Computed values

| compound | space group | case | functional | remark | result |
|---|---|---|---|---|---|
| Mg-Pb compound MgPb | No. 123 | biaxially strained by +2.4% in the (001) plane | r2SCAN+D3(BJ) | doubtful | energy relative to the unstrained cell 6.425 meV/atom |
| HfSi<sub>4</sub>C<sub>3</sub>Ge<sub>2</sub> | No. 119 | uniaxial ε_[001] = -3%, ε<sub>⊥</sub> = 0 | PBEsol | doubtful | energy relative to the unstrained cell 9.829 meV/atom |
| tantalum tungsten molybdenum nitride (Ta<sub>2</sub>W<sub>2</sub>MoN<sub>5</sub>) | No. 156 | biaxially strained by +1.6% in the (0001) plane | PET-MAD-S 1.6 (machine-learned potential) | - | energy relative to the unstrained cell 9.546 meV/atom; mean in-plane stress, positive in tension 9.109 GPa |
| titanium vanadium cobalt silicide (TiVCo<sub>2</sub>Si<sub>2</sub>) | No. 11 | biaxially strained by +1% in the (001) plane | LDA | - | energy relative to the unstrained cell 2.656 meV/atom; mean in-plane stress, positive in tension 3.657 GPa |
| CuAu-ordered Ga<sub>2</sub>PAs | No. 115 | uniaxial ε_[001] = +1%, ε<sub>⊥</sub> = 0 | PBE+D3(BJ) | - | energy relative to the unstrained cell 0.800 meV/atom; uniaxial stress, positive in tension 1.177 GPa |
| InAlN2 | P3m1 | +0.5% uniaxial strain along [0001] | PET-MAD-S 1.6 (machine-learned potential) | - | energy relative to the unstrained cell 0.301 meV/atom; uniaxial stress, positive in tension 1.464 GPa |
| Ta | Im-3m | +2% biaxial strain in the (001) plane | spline MEAM (force field) | - | energy relative to the unstrained cell 11.26 meV/atom; mean in-plane stress, positive in tension 4.715 GPa |
| Na<sub>2</sub>LiClBr<sub>2</sub> | No. 156 | biaxially strained by -3% in the (0001) plane | PET-OMat-S (machine-learned potential) | - | energy relative to the unstrained cell 6.293 meV/atom; mean in-plane stress, positive in tension -1.465 GPa |
| CdZn<sub>4</sub>S<sub>4</sub>Se | No. 160 | biaxially strained by -0.75% in the (0001) plane | Stillinger-Weber (force field) | - | energy relative to the unstrained cell 1.017 meV/atom; mean in-plane stress, positive in tension -1.009 GPa |
| titanium vanadium silicide (Ti<sub>3</sub>VSi<sub>4</sub>) | No. 47 | [100] axis strained uniaxially by -2.4% | PET-OMat-S (machine-learned potential) | - | energy relative to the unstrained cell 3.754 meV/atom; uniaxial stress, positive in tension -3.445 GPa |
| Sn2GeC | I212121 | +1.2% biaxial strain in the (001) plane | PBEsol | - | energy relative to the unstrained cell 1.756 meV/atom; mean in-plane stress, positive in tension 1.188 GPa |
| beta-Fe<sub>2</sub>PO<sub>5</sub> | - | biaxially strained by -1% in the (001) plane | MACE-MPA-0 (machine-learned potential) | - | energy relative to the unstrained cell 1.680 meV/atom; mean in-plane stress, positive in tension -2.346 GPa |
| gold copper iodide (AuCu<sub>2</sub>I<sub>3</sub>) | No. 156 | [11-20] axis strained uniaxially by -1.2% | PET-OMat-S (machine-learned potential) | - | energy relative to the unstrained cell 0.353 meV/atom; uniaxial stress, positive in tension -0.325 GPa |
| indium gallium phosphide (In<sub>3</sub>Ga<sub>2</sub>P<sub>5</sub>) | No. 119 | [100] axis strained uniaxially by -1.2% | PET-MAD-S 1.6 (machine-learned potential) | - | energy relative to the unstrained cell 1.089 meV/atom; uniaxial stress, positive in tension -1.252 GPa |
| La<sub>2</sub>Lu<sub>2</sub>N<sub>3</sub>F<sub>3</sub> | No. 6 | +2% (001) biaxial strain, out-of-plane dimension fixed | r2SCAN | - | energy relative to the unstrained cell 7.926 meV/atom; mean in-plane stress, positive in tension 4.311 GPa |
| BiSbSeTe2 | R3m | -2.4% uniaxial strain along [0001] | PBE+D3(BJ) | - | energy relative to the unstrained cell 2.248 meV/atom; uniaxial stress, positive in tension -0.902 GPa |
| w-BN | P63mc | +2% uniaxial strain along [0001] | PET-MAD-S 1.6+D3(BJ) (machine-learned potential) | - | energy relative to the unstrained cell 7.316 meV/atom; uniaxial stress, positive in tension 19.40 GPa |
| lithium hafnium oxide (Li<sub>6</sub>Hf<sub>2</sub>O<sub>7</sub>) | No. 15 | [100] axis strained uniaxially by +1.2% | SevenNet-0+D3(BJ) (machine-learned potential) | - | energy relative to the unstrained cell 0.838 meV/atom; uniaxial stress, positive in tension 2.188 GPa |
| scandium indium aluminum nitride (Sc<sub>2</sub>In<sub>2</sub>Al<sub>3</sub>N<sub>7</sub>) | No. 8 | biaxially strained by -2.25% in the (001) plane | PBEsol | - | energy relative to the unstrained cell 15.80 meV/atom; mean in-plane stress, positive in tension -10.96 GPa |
| hafnium zirconium oxide (HfZrO<sub>4</sub>) | No. 115 | applied [110]–[001] shear of +2.25% | PBE | - | energy relative to the unstrained cell 0.023 meV/atom; shear stress 0.061 GPa |
| Li<sub>2</sub>HCl | No. 166 | [1-100] axis strained uniaxially by +2% | MACE-MPA-0 (machine-learned potential) | - | energy relative to the unstrained cell 0.328 meV/atom; uniaxial stress, positive in tension 0.311 GPa |
| V-Al compound V<sub>2</sub>Al<sub>5</sub> | No. 127 | biaxially strained by +0.5% in the (001) plane | PET-MAD-S 1.6 (machine-learned potential) | - | energy relative to the unstrained cell 0.679 meV/atom; mean in-plane stress, positive in tension 1.434 GPa |
| molybdenum indium telluride (Mo<sub>3</sub>InTe<sub>3</sub>) | No. 176 | +3% (0001) biaxial strain, out-of-plane dimension fixed | r2SCAN | - | energy relative to the unstrained cell 7.792 meV/atom; mean in-plane stress, positive in tension 1.443 GPa |
| lithium strontium tin sulfide (Li<sub>2</sub>SrSnS<sub>4</sub>) | No. 121 | uniaxial ε_[100] = +2.4%, ε<sub>⊥</sub> = 0 | CHGNet 0.3.0 (machine-learned potential) | - | energy relative to the unstrained cell 2.023 meV/atom; uniaxial stress, positive in tension 1.131 GPa |
| InGa<sub>3</sub>SeS<sub>3</sub> | No. 156 | [0001] axis strained uniaxially by -1% | PET-OMAD-S+D3(BJ) (machine-learned potential) | - | energy relative to the unstrained cell 0.374 meV/atom; uniaxial stress, positive in tension -0.567 GPa |
| Cu<sub>3</sub>VSeS<sub>3</sub> | No. 160 | biaxially strained by +2.25% in the (0001) plane | r2SCAN | - | energy relative to the unstrained cell 4.302 meV/atom; mean in-plane stress, positive in tension 1.623 GPa |
| rhombohedral GeSe | - | +2% (0001) biaxial strain, out-of-plane dimension fixed | PET-MAD-S 1.6 (machine-learned potential) | doubtful: it relaxed to a cell whose proportions differ from the given one's by over 8% | energy relative to the unstrained cell 6.180 meV/atom; mean in-plane stress, positive in tension 1.991 GPa |
| scandium tantalum oxide (ScTaO<sub>4</sub>) | No. 7 | biaxially strained by +2% in the (010) plane | PBEsol | - | energy relative to the unstrained cell 6.395 meV/atom; mean in-plane stress, positive in tension 4.860 GPa |
| zinc-blende SnC | No. 216 | uniaxial ε_[110] = +1.6%, ε<sub>⊥</sub> = 0 | PBEsol+D3(BJ) | - | energy relative to the unstrained cell 3.127 meV/atom; uniaxial stress, positive in tension 4.361 GPa |
| Zn<sub>5</sub>S<sub>4</sub>Se | No. 119 | +2.4% (001) biaxial strain, out-of-plane dimension fixed | PET-OMat-S (machine-learned potential) | - | energy relative to the unstrained cell 10.37 meV/atom; mean in-plane stress, positive in tension 3.144 GPa |
| 1T-HfS2 | P-3m1 | +0.8% biaxial strain in the (0001) plane | LDA | - | energy relative to the unstrained cell 1.293 meV/atom; mean in-plane stress, positive in tension 1.383 GPa |
| lanthanum neodymium hydride (LaNdH<sub>6</sub>) | No. 166 | [11-20] axis strained uniaxially by -2% | PET-OMat-S (machine-learned potential) | - | energy relative to the unstrained cell 0.460 meV/atom; uniaxial stress, positive in tension -0.726 GPa |